DFT results

## CH2CHCH2NC on δ-Ni2Si(100), Ni-terminated, in the b < a < c axis setting
r2SCAN+rVV10//rev-vdW-DF2 results
remark: the same calculation in rev-vdW-DF2 missed its lab check
formation energy E_f with respect to gaseous CH4, NH3 and H2: 4.70 eV

## hydrogenated amorphous silicon carbonitride (a-SiCN:H, 39 at.% H, Si36N22C28H54 cell), reaction Si-N + HF → Si-F + H-N of one molecule with one Si-N bond, local environment of one bond selected as typical: 1.72 Å long, 3 N and 1 C on the attacked Si, 1 H and 2 Si on the outgoing N, whose other bonds lie at 118° and 128° to it
rev-vdW-DF2 on r2SCAN+rVV10 geometries results
remark: not checked against measurements; the glass is a bond-switching model
pre-reactive complex energy relative to the separated reactants (free molecule and empty glass): -0.32 eV

## Ru(0001), with a quarter layer of O in hcp hollows (2×2), surface Ru atom (bonded to O and 9 Ru, and to Ga of the adsorbate; 1.1 Å below the adsorbate-free surface's top heavy atom; one of 2 alike) beside reacted GaCl3 (split into ClGa (on Ru) and 2 × Cl (on Ru)), coverage 0.99 per nm²
r2SCAN on r2SCAN+rVV10 geometries results
remark: other products may be lower
Ru Bader charge (ground state): 0.17 e
Bader charge on core-ionised Ru, counting the hole's positive charge: -0.14 e

## amorphous InGaZnO4, O atom (bonded to 1 In and 2 Ga; 3.93 Å from the defect) at an O vacancy holding two H (charge +2; as one H on metal and a hydroxyl; the missing O was bonded to 2 In and 1 Zn; nearest metals In at 2.0 Å, In at 2.3 Å, Zn at 2.7 Å, Ga at 3.4 Å and Ga at 3.6 Å)
r2SCAN results
remark: not checked against measurements; a learned potential made the glass; the structure isn't a minimum in HSE06; without the cell's charged background, about 0.2 eV higher per unit of positive charge; with the core hole its sign may differ
initial-state O 1s binding energy relative to the average for oxygen in the defect-free film: 0.15 eV
initial-state oxygen 1s core-electron binding energy minus that of the same atom without the defect: -0.07 eV

## In2O3 with an amorphous structure, In atom (neighbours O at 2.08, 2.14, 2.18, 2.22, 2.31 and 2.37 Å; nearest metal In at 3.32 Å), defect-free quenched configuration #1
HSE06 ΔSCF on r2SCAN geometries results
remark: not checked against measurements; a learned potential made the glass
In 3d chemical shift in binding energy, referenced to the average of all In sites in the defect-free film: -0.02 eV

## CH3/TiN(100) with mixed N/Ti termination
r2SCAN+rVV10//rev-vdW-DF2 results
remark: the same calculation in rev-vdW-DF2 missed its lab check on binding energies
ΔG_ads (harmonic approximation, 200 °C, 10 Pa): -0.71 eV
ΔG_ads (harmonic approximation, 300 °C, 10 Pa): -0.49 eV
ΔG_ads (harmonic approximation, 400 °C, 10 Pa): -0.27 eV

## gas-phase reaction Ru(C2H5)Cp(CO) + cyclo[NHSiH2NHSiH2] → RuH(cyclo[NSiH2NHSiH2])(C2H5)Cp(CO), second reactant: a molecular model of a silazane ring of two Si; surface modeled: silicon nitride
PBE0-D3(BJ)//ωB97X-D3(BJ) results
remark: not checked against measurements; a structure keeps a stray imaginary mode
activation enthalpy ΔH‡ at 298 K for the singlet pathway from isolated reactants: 67.8 kJ mol⁻¹

## an isolated pair of neutral Re atoms, lowest electronic state found, relative to the separate atoms
scalar-relativistic ωB97M-V results
remark: not checked against measurements; lacks spin-orbit coupling, which matters here
interaction energy ΔE_int at 1.1 Å: 165.9 eV
interaction energy ΔE_int at 1.2 Å: 99.15 eV
interaction energy ΔE_int at 1.3 Å: 58.42 eV
interaction energy ΔE_int at 1.4 Å: 33.38 eV
interaction energy ΔE_int at 1.5 Å: 18.19 eV
interaction energy ΔE_int at 1.6 Å: 9.207 eV

## the gas-phase reaction Ge(OtBu)4 + H2S → Ge(OtBu)3(SH) + tBuOH
transition-state theory on ωB97M(2)//PBE0-D3(BJ) results
remark: not checked against measurements; the barrier from the reactants' complex may be much higher
log10(k′/s⁻¹), with k′ the pseudo-first-order rate constant at 100 Pa co-reactant and 200 °C: -10.4
log10(k′/s⁻¹), with k′ the pseudo-first-order rate constant at 100 Pa co-reactant and 300 °C: -8.2
log10(k′/s⁻¹), with k′ the pseudo-first-order rate constant at 100 Pa co-reactant and 400 °C: -6.6

## reaction AsH2I(g) + e⁻ → AsHI⁺(g) + H⁻(g) + e⁻
ωB97M-V//ωB97X-D3(BJ) results
remark: not checked against measurements
thermochemical threshold at 0 K: 10.66 eV

## amorphous SiO2 slab terminated with OH at an areal density of 4.1 nm⁻², etch step (*O)SiCl3 + HCl(g) + H2O(g) → *OH + H2O(g) + SiCl4(g) (HCl breaking the last Si-O back bond, with H2O as the proton's relay; once the site has reacted with 2 HCl), at the Si atom initially bonded to one O (1.61 Å) and three Cl (2.01, 2.03, 2.04 Å), 1.61 Å bond cleaved, 1.45 nm² surface cell
rev-vdW-DF2//r2SCAN+rVV10 results
remark: not checked against measurements; a proton is already shared or passed in the adsorbed state; one patch of a glass that a learned potential made; one site of one small amorphous model; the surface is metastable, as it has a lower form
energy of co-adsorption of both molecules prior to reaction (exothermic negative): -1.10 eV

## clean (111) facet of Cu, reaction AlHMe2 → AlHMe* + Me* (AlHMe2 = hydridodimethylaluminium), 0.88 nm² supercell
r2SCAN+rVV10 results
d_TS(Al–C) of the bond cleaved in the reaction: 2.89 Å
lower bound on the imaginary frequency of the transition state: 64 cm-1

## substitutional Br at the Si site 2.5 Å below the Ni/Si-terminated NiSi(111) surface, crystal axes b, a, c in order of increasing length
rev-vdW-DF2 results
Δz of Br from the topmost clean-surface atoms (positive outward): -2.38 Å
off-site displacement of Br: 0.16 Å
d_min(Br–Ni): 2.40 Å
d_min(Br–Si): 2.89 Å
Br Bader charge: -0.29 e
maximal displacement magnitude among host atoms: 0.33 Å

## thermal atomic layer deposition of Ir on Ir(111) from IrCl3 and SiH4, with IrCl3 dosed first, doses: 10 Pa for 2 s then 100 Pa for 10 s, with 5 s purges
a mean-field microkinetic model on optB88-vdW//rev-vdW-DF2 (worse than guessing on published processes) results
remark: this model missed its lab check; some by-products' volatility is assumed; self-limited growth, with solid Ir3Si5 favoured
net growth per cycle (GPC) of Ir at 100 °C: 0.66 atoms/nm²

## atomic carbon incorporated interstitially just below the (100)-oriented Pd surface, most stable subsurface site within 2.15 Å of the surface, 1.6 C per nm²
r2SCAN+rVV10 on rescaled rev-vdW-DF2 geometries results
remark: the same calculation in rev-vdW-DF2 missed its lab check on pure metals
C absorption energy relative to CH4(g) − 2 H2(g) (negative if exothermic): 1.42 eV
energy relative to adsorbed C: 0.58 eV

## Te-doped t-Hf0.5Zr0.5O2 (P42/nmc, 12.5% Te on cation sites), σ = 0, single SQS configuration, Hf14Zr14Te4O64
LDA results
remark: not checked against measurements; the tetragonal cell is distorted, and is tetragonal only on average
shortest lattice parameter of the pseudocubic cell: 5.071 Å
intermediate-length cell edge in the pseudocubic setting: 5.082 Å
largest of the three pseudocubic cell lengths: 5.155 Å

## amorphous indium zinc oxide (In:Zn = 5:1 in atomic ratio) with interstitial oxygen, at a site where it rests at charge 0 as a peroxide ion, with O bonded to In at 2.11 Å, In at 2.27 Å, and O bonded to Zn at 2.15 Å, In at 2.23 Å, In at 2.23 Å, Fermi level at the conduction band minimum, against ½O2
HSE06 results
remark: a learned potential made the glass; not checked against measurements, and a related check on crystals missed; a single hole may be bound too weakly; one site in one model
defect formation energy, q = -1: 0.87 eV

## uncovered (110) face of molybdenum, Cl atom (bonded to Al, and to Mo of the surface) of intact adsorbed AlMe2Cl, adsorbed at a surface density of 0.89 × 10¹⁴ per cm²
r2SCAN+rVV10 results
remark: at best metastable, as a reacted form is lower
chlorine–aluminum bond length: 2.30 Å
adsorbate–surface Cl–Mo bond length: 2.60 Å
height along the surface normal, measured from the adsorbate-free slab's topmost heavy atom: 2.6 Å

## gas-phase ion-pair formation e⁻ + SiF2(OMe) → SiF2⁻ + OCH3⁺ (rearranged) + e⁻
CCSD(T)//ωB97X-D3(BJ) results
remark: not checked against measurements
thermochemical threshold at 0 K: 9.77 eV

## the reaction Ti(CH3NCH2)(N(CH3)2)2(Cp)* → Ti(N(CH3)2)2(Cp)* + CH3NCH2* on Si-terminated C49-TiSi2(021) (axes a < c < b)
harmonic transition-state theory on RPBE//rev-vdW-DF2 results
log10 k_fwd (s⁻¹) at 200 °C: -1.1
log10 k_fwd (s⁻¹) at 300 °C: 1.2
log10 k_fwd (s⁻¹) at 400 °C: 2.9
log10 of the reverse rate constant in s⁻¹ at 300 °C, per site at unit coverages: -0.5

## one Sb atom on free-standing monolayer 1H-WSe2 with a vacancy of one W and three of its Se neighbours (cut from the upper face)
RPBE on r2SCAN+rVV10 geometries results
remark: the same calculation in r2SCAN+rVV10 missed its lab check
binding energy at the most stable site, relative to the free atom (positive = bound): 1.88 eV
energy at the penetration transition state, referenced to the free atom: -0.87 eV
most favourable site energy, adatom on the perfect sheet taken as zero: -1.96 eV
E_TS for penetration vs. adatom on the pristine sheet: -0.95 eV

## 4H-carborundum, nearest-neighbor H_i–C_Si pair, 4H polytype, charge -1, Cs symmetry, local vibrational mode: the 2nd highest of 3, a bend or wag of H across its bond to C
HSE06 at r2SCAN's lattice results
harmonic vibrational frequency: 1374 cm-1

## N occupying the oxygen site in amorphous 1:2:1 In-Ga-Zn oxide, charge -1, as a nitride ion, with N bonded to Ga at 1.90 Å, Ga at 1.93 Å, Zn at 2.02 Å, Ga at 2.20 Å
r2SCAN results
remark: a learned potential made the glass
largest harmonic vibrational wavenumber with only the defect atoms free to move: 658 cm-1
AIM charge q(N) of that atom: -1.57 e

## step in which adsorbed CH3NC(CH3)NCH2 and adsorbed O react to give adsorbed CH3NC(CH3)NCH and adsorbed OH on Co(0001)
r2SCAN+rVV10//rev-vdW-DF2 results
remark: not checked against measurements
reaction energy for separately adsorbed reactants and products: -0.14 eV

## β-trisilicon tetranitride, point defect Ir_Si, spin-polarized, total moment 0 μB at charge state +1 and 1 μB at charge state 0
HISS results
ΔQ (+1/0): 1.80 amu^½ Å
maximum atomic displacement between charge states +1 and 0: 0.13 Å

## slab model of the monoclinic Hf0.5Zr0.5O2 (011) surface (P21/c, free-standing, 8 cation layers), Hf and Zr alternating plane by plane, 3 surface O swapped one-for-one for NH on each side of a cell of area 38 Å²
HSE06 on r2SCAN+rVV10 geometries results
remark: not checked against measurements; sensitive to the arrangement of H; the k-mesh can miss a band edge
IE (higher-E_vac face): 5.87 eV
E_vac − E_VBM at the surface with the lower E_vac: 5.84 eV
electron affinity (E_vac − E_C), higher-E_vac face: 1.20 eV
lower-vacuum-level-side electron affinity: 1.17 eV
calculated band gap (counting any surface states): 4.67 eV

## zinc blende AlN with Y on 16.7% of the cation sites, stress-free, one quasi-random Al40Y8N48 cell
HSE06 on r2SCAN+rVV10 geometries results
remark: not checked against measurements
energy above the wurtzite phase: 86.7 meV per formula unit

## the gas-phase dissociation AlCl2(NHMe)⁺ → AlCl2 + NHMe⁺ (rearranged)
ωB97M-V//ωB97X-D3(BJ) results
remark: not checked against measurements
0 K dissociation energy: 1.28 eV

## amorphous ternary oxide containing indium and gallium in a mole ratio of 1 to 2, O atom (bonded to 1 In and 2 Ga at 1.92 to 2.09 Å), defect-free quenched configuration #1
LAK on r2SCAN geometries results
remark: such values missed their lab check; a learned potential made the glass
¹⁷O QCC (C_Q): 3.54 MHz

## rhodium monosilicide (RhSi) (space group Pnma), random distribution of silicon vacancies, c = 3.0/100 per lattice site, or 6% relative to Si sites only
LDA on PBEsol geometries results
electronic density of states at the Fermi energy, N(E_F): 0.38 states/(eV atom)

## reaction BCl(NH2)2(g) + e⁻ → B(NH2)2⁺(g) + Cl⁻(g) + e⁻
CCSD(T)//ωB97X-D3(BJ) results
remark: not checked against measurements
thermochemical threshold at 0 K: 7.59 eV

## Pca2_1 ZrO2 (101) slab in vacuum (8 cation layers), polar c axis, coverage of 3 HCl per 37 Å² on each face
LDA on r2SCAN+rVV10 geometries results
remark: not checked against measurements; it may have no barrier to the lower form; sensitive to the arrangement of H; only metastable
E_vac(P+ face) − E_vac(P− face): -0.34 eV